crystal	space group	system	functional	remark	result
elementary step Si₂H₆(ad) → SiH₃SiH₂(ad) + H(ad) on acac-modified Ir(111) (ligand density 3.1 nm⁻²)	-	1.61 nm² cell, acac: acetylacetonate	harmonic transition-state theory on optB88-vdW//rev-vdW-DF2	the same calculation in rev-vdW-DF2 missed its lab check on clean surfaces' barriers; the layer has a lower arrangement that the search missed; the barrier may be too high, as the path starts above the reactants' lowest state; the layer rearranges into a higher form than its reference, and a lower one may exist; the search may have missed a lower arrangement of the layer; the saddle is mainly another motion than the bond's breaking	log10 of the reaction probability per collision from the gas (300 °C, if the layer doesn't block it) -5.8
indium gallium oxide (amorphous, 1 In per 2 Ga)	-	O atom (bonded to 2 In and 2 Ga; 3.79 Å from the defect) at interstitial H (charge -1; as a hydroxyl; nearest metals In at 2.6 Å, In at 2.7 Å, Ga at 2.9 Å, Ga at 3.0 Å and Ga at 3.2 Å)	LAK on r2SCAN geometries	such values missed their lab check; a learned potential made the glass; metals trap two of the electrons, and in HSE06 such forms are almost never as stable as charge +1; includes a lasting rearrangement of the glass	quadrupole coupling C_Q of ¹⁷O 1.89 MHz
tetragonal (P42/nmc) HfO2 with V on 6.25% of the cation sites and N on 3.12% of the anion sites	-	stress-free, one quasi-random Hf30V2O62N2 cell	DFT (LDA)	the same calculation in r2SCAN+rVV10 missed its lab check; the tetragonal cell is distorted, and is tetragonal only on average; functionals disagree widely	mean static permittivity (at fixed strain) 62.5; lowest principal static permittivity (at fixed strain) 22.2; middle principal static permittivity (at fixed strain) 64.8; highest principal static permittivity (at fixed strain) 100.5
reaction Ti(CH3CH(CH3)OH)(CH3CH(CH3)O)2N* → Ti(CH3CH(CH3)O)2N* + CH3CH(CH3)OH* on N/Ti-terminated TiN(100)	-	-	r2SCAN+rVV10//rev-vdW-DF2	this method puts whole depositions too far uphill	reaction energy (each species adsorbed separately) 0.45 eV
4H-silicon carbide	-	N_C-Oᵢ associate, 4H polytype, charge 0, spin 1/2, on the quasi-cubic site of C, about Cs symmetry, nucleus: N with 4 Si at 1.81 to 1.95 Å, part of the defect, 1.95 Å from the atom with the most spin	DFT-HSE06	this charge is never the stable one	net p spin on the atom (in its PAW sphere) 0.021 electrons
amorphous In-Ga-Zn oxide (In:Ga:Zn = 2:1:3)	-	H atom (of a hydroxyl; nearest O at 0.986 and 1.88 Å; its O has Zn at 2.07 Å (which has 5 O), In at 2.23 Å (6 O), In at 2.30 Å (6 O)) at interstitial H (charge +1; as a hydroxyl; nearest metals In at 2.3 Å, Zn at 2.5 Å, In at 2.6 Å, Zn at 3.0 Å and In at 3.1 Å)	DFT-r2SCAN	such values missed their lab check, which had only other elements; a learned potential made the glass	quadrupole coupling C_Q of ²H 0.234 MHz; field-gradient asymmetry η 0.05
substitutional F on the S site in freestanding 2H-WS₂ monolayer	-	-	DFT-HSE06	not checked against measurements	formation energy when neutral (from F2 gas and α-S) 0.09 eV
an isolated pair of neutral Pd and Ba atoms	-	lowest electronic state found, head-on collision, by centre-of-mass energy	scalar-relativistic ωB97M-V	not checked against measurements	distance of closest approach (at 1000 eV) 0.725 Å; distance of closest approach (at 3000 eV) 0.524 Å
gas-phase dissociative ionization e⁻ + SnMe2F → SnMeF⁺ + CH3 + 2 e⁻	-	-	CCSD(T)//ωB97X-D3(BJ)	not checked against measurements	thermochemical threshold energy at 0 K 10.00 eV
the gas-phase addition WO2Cl2 + N2H4 → WO(NH2NH)(OH)Cl2	-	-	ωB97X-D3(BJ)	-	Hirshfeld charge on the W in the first reactant 0.78 e; H-N distance (reacting bond in the second reactant) 1.02 Å; H-N Mayer bond order (reacting bond in the second reactant) 0.99
gas-phase reaction AlH3 → AlH + H2	-	-	RPBE//PBE0-D3(BJ)	the same calculation in ωB97M-V missed its lab check on main-group barriers	activation enthalpy at 298 K (one step) 231.1 kJ/mol
amorphous phase of In-Ga-Zn-O with 1:3:2 cation stoichiometry	-	Zn atom (neighbours O at 1.88, 1.95, 2.03 and 2.05 Å; nearest metal Zn at 2.79 Å; 4.51 Å from the defect) at an O vacancy (charge +1; the missing O was bonded to 3 Ga; nearest metals Ga at 1.7 Å, Ga at 1.7 Å, Zn at 3.1 Å, Ga at 3.3 Å and Zn at 3.3 Å)	LAK on r2SCAN geometries	a learned potential made the glass; this form is never the stable one in HSE06	net s spin on the atom (in its PAW sphere) 0.002 electrons; net p spin on the atom (in its PAW sphere) 0.003 electrons; net d spin on the atom (in its PAW sphere) 0.003 electrons
a-Si₃N₄ with 4.3 NH₂/nm² and 4.3 NH/nm²	-	reaction N-H* + MoOF4 → N-MoOF3* + HF at a full inhibitor layer of acetylacetone (enol) (bound by Hacac + NH2* → C5H7O2* + NH3; 3.4 per nm²), less one molecule per cell,, slab cell with a surface area of 1.16 nm²	r2SCAN+rVV10	one patch of a glass that a learned potential made; the slab has a lower form	Bader charge of the reacting N atom at the transition state -1.67 e; Bader charge of the reacting H atom at the transition state 0.65 e; Bader charge of the reacting Mo atom at the transition state 2.91 e; Bader charge of the reacting F atom at the transition state -0.76 e
amorphous phase of In-Ga-Zn-O with 3:1:2 cation stoichiometry	-	O atom (bonded to 2 In and 1 Zn; to 3 In and 1 Zn without the defect; 2.70 Å from the defect) at an O vacancy holding two H (charge 0; as two H on metals; the missing O was bonded to 1 In, 1 Ga and 2 Zn; nearest metals Zn at 1.9 Å, Ga at 1.9 Å, Zn at 2.2 Å, In at 2.8 Å and Ga at 3.4 Å)	DFT-r2SCAN	not checked against measurements; a learned potential made the glass; with the core hole its sign may differ	initial-state O 1s binding-energy shift (relative to its element's mean in the defect-free film) -0.65 eV; initial-state O 1s binding-energy shift (relative to the same atom without the defect) -0.88 eV
amorphous Al₂O₃ with 7.2 OH per 100 Å² of surface	-	reaction C5H9O2* + H* → tBuCOOH at a full inhibitor layer of pivalic acid (bound by tBuCOOH + OH* → C5H9O2* + H2O; 3.6 per nm²), slab cell with a surface area of 1.11 nm²	transition-state theory on rev-vdW-DF2//r2SCAN+rVV10	r2SCAN+rVV10 missed its lab check on layers' densities and losses; one patch of a glass that a learned potential made; the slab has a lower form	Arrhenius activation energy of the forward reaction (250 °C) 0.78 eV; log10 of the rate constant of the forward reaction in s⁻¹ (250 °C) 6.0; log10 of the reverse rate constant in s⁻¹ (250 °C) 9.2; Arrhenius activation energy of desorption of the gaseous product (250 °C) 0.90 eV; log10 of the rate constant of desorption of the gaseous product in s⁻¹ (250 °C) 9.5
first transition state in the aqueous cleavage of the Ge-O bond of Ge(OH)3-OGe(OH)3 (a cluster model of GeO2) by HO2⁻ (keeping its O-O bond)	-	3 further explicit waters, etchant at 1 mol/L, associative path; at this point: Ge-O forms and H transfer	B3LYP-D4/C-PCM	-	Ge-O distance (bond to the leaving group) 1.786 Å; magnitude of the imaginary frequency 765 cm-1; Ge-O distance (forming bond) 2.314 Å; angle between the forming bond and the bond to the leaving group 81 degrees
gaseous GeH3Et⁺	-	doublet, cation of: ethylgermane	ωB97X-D3(BJ)	-	Hirshfeld charge on the Ge atom 0.54 e; Hirshfeld charge on each lone H on the central Ge 0.01 e; Hirshfeld charge on the ethyl ligand 0.43 e; Hirshfeld spin population on the Ge atom 0.27; Hirshfeld spin population on each lone H on the central Ge 0.02; Hirshfeld spin population on the ethyl ligand 0.68
Sr₂TiO₄ in the Ruddlesden-Popper structure with lanthanum and sodium dopants on strontium sites (1 La and 1 Na in 4 formula units)	-	lowest arrangement found, stress-free, space group Cm, the ideal Ruddlesden-Popper cell's axes a ≤ b	DFT-PBEsol	not checked against measurements	lattice constant a 3.859 Å; lattice constant b 3.861 Å; lattice constant c 12.479 Å; volume per formula unit 92.96 Å³; mean bond angle at the anions that join octahedra 174.0 degrees; largest deviation of a cell angle from 90° 0.1 degrees
amorphous SiO₂ with 4.1 OH per 100 Å² of surface	-	reaction O-H* + HfCp(OMe)3 → O-Hf(C5H5)(OMe)2* + MeOH (HfCp(OMe)3 = (cyclopentadienyl)trimethoxohafnium) at a full inhibitor layer of bis(dimethylamino)dimethylsilane (bound by SiMe2(NMe2)2 + H* → SiC4H12N* + C2H7N; 2.1 per nm²), cell footprint 1.45 nm², gas pressure set to 10 Pa	transition-state theory on optB88-vdW//r2SCAN+rVV10	not checked against measurements; one patch of a glass that a learned potential made; the slab has a lower form; with estimated vibrations	Arrhenius activation energy of the reaction from the adsorbed state (250 °C) 0.68 eV; log10 of the rate constant of the reaction from the adsorbed state in s⁻¹ (250 °C) 1.7; log10 of the reverse rate constant in s⁻¹ (250 °C) 7.2; log10 of the reaction probability per collision (250 °C) -7.6
shorted SrRuO₃(001)/BaTiO₃(001)/SrRuO₃(001) MFM stack (tetragonal P4mm ferroelectric, SrO electrode termination)	-	17 cation planes thick, ending in TiO2, cubic perovskite SrRuO3 strained to fit the film, abrupt single-domain model, with Hf in place of all the outermost cations at its top interface, polarized away from the top interface	r2SCAN+rVV10	not checked against measurements	out-of-plane zero-field polarization of the structure in the film's middle 24.6 μC/cm²; electric displacement field in the film's middle 23.5 μC/cm²; out-of-plane strain in the film's middle (relative to the bulk at the same in-plane lattice) -0.8 %; mean out-of-plane polar cation-anion offset in the bulk 0.14 Å
gaseous Ga(OMe)3	-	name: trimethoxogallium	ωB97X-D3(BJ)	-	Ga-O distance (center to ligand) 1.770 Å; O-Ga-O angle 120 degrees
(21-31) twin in hcp Ru with C atoms at the boundary	-	interstitial, 1.07 solute atoms/nm²	PBEsol + Landauer transport	the same calculation in r2SCAN missed its lab check on pure metals' clean boundaries; may not be converged	specific resistance added to the clean boundary's -0.041 fΩ m²; specific resistance 0.726 fΩ m²; mean electron reflection probability 52.3 %; Landauer conductance per area 0.7207 ×10¹⁵ S/m²
gas-phase dissociative electron attachment e⁻ + GeMe2F → GeMeF⁻ + CH3	-	-	ωB97M-V//ωB97X-D3(BJ)	not checked against measurements	thermochemical threshold energy at 0 K 1.00 eV
decomposition of adsorbed SiF₂ to adsorbed SiF and adsorbed F on the silicon-terminated (10-11) face of hexagonal MoSi₂	-	-	r2SCAN+rVV10//rev-vdW-DF2	not checked against measurements	reaction energy (each species adsorbed separately) 0.05 eV
Si(111):H (one H per top-layer Si)	-	reaction Si-H* + BCl3 → Si-BCl2* + HCl (ligand exchange on a hydrogen-ended surface), lateral cell size 1.15 nm²	r2SCAN+rVV10	its k-points omit Γ, so the gap may be too wide	highest occupied level of the slab (before the step, relative to vacuum) -5.05 eV; lowest unoccupied level of the slab (before the step, relative to vacuum) -3.62 eV; highest occupied level of the slab (after the step, with any gaseous product gone, relative to vacuum) -5.16 eV
a shorted capacitor of tetragonal (P4mm) PbZr0.5Ti0.5O3 (001) between SrO-ended SrMoO3(001) electrodes	-	17 cation planes thick, ending in (Zr,Ti)O2, ordered alloy, cubic perovskite SrMoO3 strained to fit the film, abrupt single-domain model, at the interface that the polarization points toward	r2SCAN+rVV10	not checked against measurements	distance from the film's outermost cations to the electrode's first plane 2.05 Å; buckling of the electrode's first plane 0.31 Å; Bader charge of the nearer half of the electrode -0.25 e/nm²; mean Bader charge of the film's outermost O -1.33 e; greatest height of the film's O beyond its outermost cations -0.17 Å
free pair of neutral iron and bromine atoms	-	lowest electronic state found, relative to the separated-atom limit	scalar-relativistic CCSD(T)	not checked against measurements	interaction energy (0.9 Å apart) 174.9 eV; interaction energy (1 Å apart) 106.8 eV; interaction energy (1.1 Å apart) 67.04 eV; interaction energy (1.2 Å apart) 41.90 eV; interaction energy (1.3 Å apart) 25.91 eV; interaction energy (1.4 Å apart) 15.57 eV
pristine surface of amorphous InGaZnO₄	-	surface Zn atom (bonded to 3 O; 3.0 Å below the surface's top heavy atom)	r2SCAN ΔSCF on r2SCAN+rVV10 geometries	its lab check passed, but had no case like this; one small patch, and a learned potential made the glass	core-level Zn 2p3/2 binding-energy shift (relative to the substrate's own line) 0.32 eV; initial-state part of the Zn 2p3/2 shift (relative to the substrate's own line) 0.18 eV; final-state (screening) part of the Zn 2p3/2 shift (relative to the substrate's own line) 0.14 eV
CuAl	C2/m	Ru on Cu's site, the 4i Cu site whose nearest neighbor is Al at 2.38 Å, cell with β = 125°	r2SCAN + defect scattering theory	not checked against measurements	residual resistivity in the dilute limit (averaged over directions) 13.0 μΩ cm per at.%; residual resistivity in the dilute limit (along a) 15.3 μΩ cm per at.%; residual resistivity in the dilute limit (along b) 10.0 μΩ cm per at.%; residual resistivity in the dilute limit (along c) 12.1 μΩ cm per at.%
tetragonal (P42/nmc) HfO2 with La on 6.25% of the cation sites and compensating vacancies on 1.56% of the O sites	-	clamped to the polar phase's (111) plane at 0% biaxial strain, in its own lowest orientation, one quasi-random Hf30La2O63 cell	HSE06 on r2SCAN+rVV10 geometries	not checked against measurements; the tetragonal cell is distorted, and is tetragonal only on average	calculated band gap (counting any defect levels) 5.80 eV
amorphous phase of In-Ga-Zn-O with 1:2:1 cation stoichiometry	-	O atom (bonded to 1 In, 1 Ga and 1 Zn; 3.12 Å from the defect) at interstitial H (charge -1; as H on metal; nearest metals Zn at 1.7 Å, In at 2.0 Å, In at 2.6 Å, Zn at 3.0 Å and Ga at 3.1 Å)	DFT-r2SCAN	such values missed their lab check; a learned potential made the glass; usually not the lowest form at this charge	quadrupole coupling C_Q of ¹⁷O 3.79 MHz; field-gradient asymmetry η 0.57
Ni-doped tetragonal (P42/nmc) ZrO₂ with Ni on 6.25% of cation sites and compensating vacancies on 3.12% of O sites	-	σ = 0, single SQS configuration, Zr₃₀Ni₂O₆₂	r2SCAN+rVV10	-	effective coordination number of Ni 4.9; mean bond length of Ni 2.043 Å; effective coordination number of Zr 6.7; mean bond length of Zr 2.149 Å; effective coordination number of O 3.4; mean bond length of O 2.144 Å